Ba2SrInO (space group P4/mmm) was studied in HSEsol, where its average DOS within approximately ±0.2 eV of the Fermi level equals 0.525 states/eV per atom, its VRH shear modulus G equals 22.41 GPa, its Young's modulus E in the Hill approximation equals 56.10 GPa, its C11 equals 61.70 GPa, its C12 equals 12.54 GPa and its C13 equals 32.68 GPa.
Within DFT-PBEsol, BaLa2Ir (space group R-3m) ((0001) plane strained biaxially by +1%) is found to have an average DOS within approximately ±0.2 eV of the Fermi level of 0.911 states/eV per atom, an E_strained − E_unstrained of 1.571 meV per atom and a ⟨σ∥⟩ (tension positive) of 0.605 GPa.
Au3AgSn3 (space group Cm) (-0.5% biaxial strain in the (100) plane) was studied in TM, where its average DOS within approximately ±0.2 eV of the Fermi level equals 0.357 states/eV per atom and its ⟨σ∥⟩ (tension positive) equals -0.473 GPa.
Within DFT-PBEsol, Y8Pd (space group P-62m) is found to have an average DOS within approximately ±0.2 eV of the Fermi level of 1.276 states/eV per atom.